{"compound": "cubic Cu4PdNb", "space_group": "F-43m, #216", "method": "r²SCAN", "perceptual lightness L*": 78, "redness (a*)": -1, "CIELAB b* (+ yellow, − blue)": 0.00, "CIELAB chroma C*": 1}
{"compound": "rhombohedral YLaAsS", "space_group": "R3m, #160", "method": "r2SCAN+rVV10", "absorption cross section per unit volume of a small sphere in water from 400 to 700 nm [μm²/μm³]": 9.3, "absorption cross section per unit volume of a small sphere in water from 700 to 1350 nm [μm²/μm³]": 25}
{"compound": "orthorhombic Al2GaRu2NiHf3", "space_group": "Amm2, #38", "method": "r²SCAN", "reflectance at a wavelength of 450 nm [%]": 53, "reflectance at a wavelength of 550 nm [%]": 50, "reflectance at a wavelength of 633 nm [%]": 55, "reflectance at a wavelength of 650 nm [%]": 55}
{"compound": "RbInAs2O7", "space_group": "P-1", "method": "r2SCAN shifted to the HSE06 gap", "direct absorption onset at α = 1 μm⁻¹ [eV]": 5.18, "calculated absorption threshold measured from the band-gap energy [eV]": 0.37, "direct absorption onset at α = 10 μm⁻¹ [eV]": 6.05, "α_direct at λ = 589 nm [per μm]": 0.00, "maximum theoretical PV efficiency for a 0.5-micrometer-thick absorber (direct absorption only) [%]": 0.0}